hydroxylated m-ZrO2(-111) slab with 4.5 bridge-bonded OH per nm² of surface, N atom (bonded to N) of intact adsorbed N2O, coverage 0.75 per nm² / r2SCAN on r2SCAN+rVV10 geometries / Bader atomic charge q(N) in the electronic ground state: 0.47 e
hydroxylated anatase TiO2(001) at a terminal OH coverage of 4.7 nm⁻², N atom (in C8H26N4Zr; bonded to 2 C and Zr; one of 2 alike) of reacted Zr(NMe2)4 (turned into C8H26N4Zr (with H2 from the slab, on O)), coverage 0.78 per nm² / r2SCAN on r2SCAN+rVV10 geometries (remark: the real surface's full reconstruction is left out; other products may be lower) / Bader atomic charge q(N) in the electronic ground state: -1.27 e / N Bader charge (core-hole state, incl. hole charge): -1.19 e / Bader electron gain ΔN of the adsorbate in response to core ionization (overestimates the transferred charge): 0.16 / max–min spread in initial-state N 1s chemical shifts among like atoms: 0.14 eV
monoclinic HfO2, N on the O site adjacent to Sr on the Hf site, charge -1, on the O site with 3 Hf at 2.04 to 2.14 Å, atom: N with 1 O at 1.54 Å, 3 Hf at 2.05 to 2.56 Å and 1 Sr at 2.68 Å, part of the defect / r2SCAN / ground-state q_Bader(N): -0.97 e
bare (10-10) facet of hexagonal wurtzite ZnO, N atom (in C6H18N3Zr; bonded to 2 C and Zr, and to Zn of the surface; one of 2 alike) of the adsorbed product of the step Zr(NMe2)4 → Zr(NMe2)3* + NMe2*, coverage 0.75 per nm² / r2SCAN on r2SCAN+rVV10 geometries (remark: the product may have lower forms) / Bader atomic charge q(N) in the electronic ground state: -1.25 e / N Bader charge (core-hole state, incl. hole charge): -1.20 e / Bader electron gain ΔN of the adsorbate in response to core ionization (overestimates the transferred charge): 0.26 / max–min spread in initial-state N 1s chemical shifts among like atoms: 0.05 eV
amorphous Ta2O5 layer between (001)-oriented TiN electrodes with an additional 5.2 oxygen atoms per square nanometre, added N atom (bonded to 1 Ti at 1.77 Å and 1 Ta at 1.88 Å with an angle of 169°; 2.0 Å into the amorphous Ta2O5 from the electrode's outer plane) at N on O's site (2.0 Å into the amorphous Ta2O5 from the electrode's outer plane) in a stack / r2SCAN (remark: one small model of the interface) / net atomic charge of N from Bader analysis of the ground state: -1.30 e / electron gain Δn at the core-hole site (bands within ~1 eV of E_F): 0.00
ordered Hf0.5Zr0.5O2 [#7], N on the O site adjacent to Ta on the Hf site, polar orthorhombic phase, Hf and Zr in alternate (001) planes, charge 0, on the O site with 2 Hf at 2.13 to 2.25 Å and 2 Zr at 2.13 to 2.26 Å, atom: N with 1 Ta at 1.97 Å, 2 Zr at 2.12 to 2.23 Å, 1 Hf at 2.25 Å and 2 O at 2.50 to 2.51 Å, part of the defect / r2SCAN / ground-state q_Bader(N): -1.59 e
h-BN [P63/mmc], Si on B's site next to interstitial H, at the measured lattice, charge 0 / r2SCAN / average Bader charge of 3 N atoms 2.0 Å from the defect center: -2.26 e / average Bader charge of 6 B atoms 2.8 Å from the defect center: 2.22 e / Bader partial charge q on one nitrogen atom lying 2.8 Å from the defect center: -2.21 e / average Bader charge of 3 B atoms 3.0 Å from the defect center: 2.22 e / average Bader charge of 3 N atoms 3.1 Å from the defect center: -2.22 e
clean (10-10)-oriented GaN surface, surface N atom (bonded to 3 Ga, and to C of the adsorbate; 0.1 Å below the adsorbate-free surface's top heavy atom) beside intact adsorbed W(CO)6, coverage 1.01 per nm² / r2SCAN on r2SCAN+rVV10 geometries (remark: at best metastable, as a reacted form is lower) / Bader atomic charge q(N) in the electronic ground state: -1.51 e / N Bader charge (core-hole state, incl. hole charge): -1.32 e
distorted cubic TaN(100) without adsorbates, N atom (bonded to 2 C and Hf) of intact adsorbed Hf(NEtMe)4, coverage 0.65 per nm² / r2SCAN on r2SCAN+rVV10 geometries (remark: the thin slab distorts; the surface is metastable, as it has a lower form; the hole is probably overscreened in this small cell; a charge-transfer final state, so the main line may lie higher) / N Bader charge (core-hole state, incl. hole charge): -1.19 e / Bader electron gain ΔN of the adsorbate in response to core ionization (overestimates the transferred charge): 0.65
β-N4Si3, Mg on the Si site adjacent to Ti on the Si site, charge -2 / r2SCAN / Bader partial charge q on one nitrogen atom lying 1.0 Å from the defect center: -1.87 e / Bader partial charge q on one nitrogen atom lying 2.2 Å from the defect center: -2.12 e / Bader partial charge q on one nitrogen atom lying 2.4 Å from the defect center: -2.29 e / Bader partial charge q on one silicon atom lying 2.6 Å from the defect center: 3.09 e / Bader partial charge q on one silicon atom lying 2.7 Å from the defect center: 3.08 e / Bader partial charge q on one nitrogen atom lying 2.7 Å from the defect center: -2.08 e
dehydrated a-SiO2 (strained, exposed Si sites, 1.4 free OH nm⁻²), N atom (bonded to 2 C and Zr; one of 3 alike) of intact adsorbed Zr(NEtMe)4, coverage 0.69 per nm² / r2SCAN on r2SCAN+rVV10 geometries (remark: one small patch, and a learned potential made the glass; the surface is metastable, as it has a lower form; at best metastable, as a reacted form is lower) / Bader atomic charge q(N) in the electronic ground state: -1.30 e / N Bader charge (core-hole state, incl. hole charge): -1.21 e / Bader electron gain ΔN of the adsorbate in response to core ionization (overestimates the transferred charge): 0.10 / max–min spread in initial-state N 1s chemical shifts among like atoms: 0.18 eV
Mo(110) (clean surface), N atom (bonded to 3 C and Al) of intact adsorbed AlH3(NMe3), coverage 0.89 per nm² / r2SCAN on r2SCAN+rVV10 geometries (remark: at best metastable, as a reacted form is lower) / Bader atomic charge q(N) in the electronic ground state: -1.30 e
Ta2C [P-3m1], interstitial N, most stable site, N next to 6 Ta and 2 C / r2SCAN / partial charge on nitrogen from Bader analysis: -1.75 e / volume of the N atom's Bader basin: 9.2 Å3
clean (110)-oriented NiAl surface, N atom (in a molecule with no bond to the surface; bonded to 2 C and Ta; N-C 1.44 to 1.45 Å, N-Ta 2.04 Å; one of 4 alike) of intact adsorbed Ta(NMe2)5, coverage 1.08 per nm² / r2SCAN on r2SCAN+rVV10 geometries / Bader atomic charge q(N) in the electronic ground state: -1.27 e / max–min spread in initial-state N 1s chemical shifts among like atoms: 0.18 eV
Ti [#194], migration of the N interstitial, at the highest saddle for diffusion in three dimensions, N next to 5 Ti / r2SCAN / partial charge on nitrogen from Bader analysis: -1.78 e / volume of the N atom's Bader basin: 12.3 Å3
a-Al2O3 with OH coverage of 7.2 nm⁻², N atom (in C11H24N3Zr; bonded to H, 2 C and Zr; donating an H bond to O) of reacted ZrCp(NMe2)3 (turned into C11H24N3Zr (with H from the slab, on O)), coverage 0.45 per nm² / r2SCAN on r2SCAN+rVV10 geometries (remark: one small patch, and a learned potential made the glass; the surface is metastable, as it has a lower form; other products may be lower) / Bader atomic charge q(N) in the electronic ground state: -1.23 e / N Bader charge (core-hole state, incl. hole charge): -1.22 e / Bader electron gain ΔN of the adsorbate in response to core ionization (overestimates the transferred charge): 0.10